DFT results

WCl₅ on a Ge(100)-(2×1) slab whose dimers each hold one OH and one H, with all OH on the same side of the row, coverage 0.78 per nm², intact; r2SCAN+rVV10 (remark: a bond of the surface opens); closest bonding distance of adsorbate W to surface O: 1.82 Å; min. d(H···Cl), H-bond with surface O-H as the donor: 2.13 Å; largest adsorption-induced change in W-Cl bond length: 0.248 Å